Al(N(CH$_{3}$)$_{2}$)F adsorbate on the RhAl(110) slab with a terminating layer of Al and Rh; rev-vdW-DF2; shortest Al-Rh distance (adsorbate Al, surface Rh) 2.54 Å; nearest-neighbour distance from adsorbate Al to surface Al 2.71 Å; shortest N-Al distance (adsorbate N, surface Al) 2.05 Å; Al–N bond length in the adsorbate 1.94 Å; C–N bond length in the adsorbate 1.48 Å; Al–F bond length in the adsorbate 1.68 Å
Al(hfac) adsorbed on Rh(211), hfac: hexafluoroacetylacetonate; rev-vdW-DF2; shortest Al-Rh distance (adsorbate Al, surface Rh) 2.40 Å; shortest C-Rh distance (adsorbate C, surface Rh) 2.11 Å; Al–O bond length in the adsorbate 1.82 Å; O–C bond length in the adsorbate 1.34 Å; longest carbon-carbon bond length in the adsorbate 1.53 Å; longest C-F bond length in the adsorbate 1.37 Å